Q: What does r²SCAN+rVV10 give for SnAg3Te3 (2-1-16) in No. 148?
A: The surface energy is 0.42 J/m^2.

Task: estimate the r²SCAN+rVV10 result for Ga9Pd2Ca3 (010) in No. 71.
Answer: surface energy 1.18 J/m^2

Task: estimate the DFT (r2SCAN) result for PtNb2 (001) in No. 136.
Answer: surface energy 2.50 J/m^2

Q: What does DFT (r2SCAN) give for FeW15B16 (100) in No. 5?
A: The surface energy is 3.22 J/m^2.

Task: estimate the DFT (r2SCAN) result for GaNi16Ca2 (21-31) in No. 160.
Answer: surface energy 1.92 J/m^2

Task: estimate the DFT (r2SCAN) result for ZnTbCsSe3 (130) in No. 63.
Answer: surface energy 0.31 J/m^2

Task: estimate the DFT (r2SCAN) result for the (112) surface of Zn2TiO4 in I-42d.
Answer: surface energy 1.16 J/m^2

Task: estimate the r²SCAN+rVV10 result for the (10-1) surface of Ba2CuO2I in P21/m.
Answer: surface energy 0.46 J/m^2